formula & symmetry & case & theory & remark & result & lab value \\
\hline
MgCdZn4S6 (magnesium cadmium zinc sulfide) & R3m, rhombohedral & neutral point defect Zn_{Cd}, 48-atom cell & HSE06 & - & calculated widest gap near the Fermi level 2.978 eV; calculated gap between filled and empty levels 2.978 eV & - \\
(110) intermetallic Ti3NbRu4 surface & P4/mmm, tetragonal & 4.3 Å film & PBEsol & - & surface energy 2.53 J/m2 & - \\
(11-20) intermetallic ScPt4Al3 surface & R-3m, rhombohedral & 6.4 Å film & r2SCAN & - & mean distance to the nearest neighbour 2.557 Å; distance between the film's outermost nuclei 4.620 Å; shortest distance between two atoms 2.487 Å & - \\
Mg7PdC4 (magnesium palladium carbide) & Fd-3m, cubic & far pair & PET-OMat-S (machine-learned potential) & - & interaction energy of the pair (negative for attraction) -0.682 eV & - \\
Co3CuS8 (cobalt copper sulfide) & R-3, rhombohedral & point defect Sn_{Co}, 1 in 6 & HISS & - & net spin moment of the cell 5 μB; largest spin moment on one atom 1.702 μB & - \\
AuBiO2 (gold bismuth oxide) & C2/m, monoclinic & neutral point defect Bi_{Au} (site 2 of 2), 32-atom cell & DD-RSH-CAM & doubtful & calculated widest gap near the Fermi level 0.773 eV & - \\
intermetallic VAl12 & Im-3, cubic & - & PBEsol & without LO-TO splitting & highest zone-center phonon 338 cm-1 & - \\
V3S4 & P63/m & N substituting for S (4-fold site), 1 in 16 & r2SCAN & - & lattice constant a 9.087 Å; lattice constant c 3.214 Å; mean distance from the doped site to its 4 nearest neighbours 2.139 Å; change in volume per atom -0.403 % & - \\
L12-ordered CuAu3 & - & point defect Hg_{Au}, 16.7% Hg & LDA & - & density of states within about 0.4 eV of the Fermi level 0.285 states/eV per atom & - \\
ScSbSeTe2 & C2/m, monoclinic & - & rev-vdW-DF2 & - & density of states within about 0.4 eV of the Fermi level 0.214 states/eV per atom & - \\
PdAuSnBi & P3m1 & (11-20) surface, 6.4 Å film & SCAN+rVV10 & - & work function 4.57 eV & - \\
Mo4Ni3 & P6/mmm & - & HSE06 & - & formation energy 0.20 eV/atom & - \\
Al5GaN4P2 & P3m1, trigonal & neutral point defect Ga_{i}, 36-atom cell & AM05 & - & calculated gap between filled and empty levels 0.000 eV & - \\
Pb3Sn2STe4 & Imm2, orthorhombic & - & PBEsol & doubtful: the gap is so narrow that the bands may be inverted & hole mass (harmonic mean over directions) 0.110 m_e & - \\
(010) HfIn2SiO7 surface & Cm, monoclinic & 8.8 Å film & r2SCAN & - & surface energy 1.14 J/m2 & - \\
intermetallic SrAu2In & P6_3/mmc, hexagonal & - & HSE06 & - & calculated band gap 0.00 eV & - \\
LiAlSi2O6 & C222 & neutral O vacancy (2-fold site), 40-atom cell, from the pure elements & SevenNet-l3i5 (machine-learned potential) & - & formation energy 5.94 eV & - \\
MgNi3B (magnesium nickel boride) & Pm-3m, cubic & neutral point defect Ni_{Mg}, 35-atom cell, from the pure elements & AM05 & doubtful: it includes the strain energy of another functional's geometry & formation energy 1.71 eV & - \\
SnPbZnMgTe4 & P2/m, monoclinic & - & BEEF-vdW & - & formation energy -0.39 eV/atom & - \\
Mg2Y3CrS8 (magnesium yttrium chromium sulfide) & R-3m, rhombohedral & point defect Br_{S} (next to 1 Mg and 3 Y), 1 in 16 & r2SCAN+rVV10 & - & calculated widest gap near the Fermi level 1.269 eV; calculated gap between filled and empty levels 0.000 eV & - \\
red lead (Pb3O4) & - & - & HSE06 & doubtful: it includes the strain energy of another functional's geometry & formation energy -0.96 eV/atom & formation enthalpy -171.7 kcal/mol, or -1.064 eV/atom (red lead, 298 K) \\
BaMoF6 (barium molybdenum fluoride) & R-3m, rhombohedral & (11-20) slab, 7.5 Å film & HSE06 & - & electron affinity 4.38 eV & - \\
TaMoN2 (tantalum molybdenum nitride) & P-6m2, hexagonal & (11-20) slab, 4.3 Å film & r2SCAN & - & surface energy 2.73 J/m2 & - \\
A15 SnTa3 & - & point defect In_{Ta}, 1 in 24 & PBEsol & - & density of states within about 0.4 eV of the Fermi level 0.788 states/eV per atom & - \\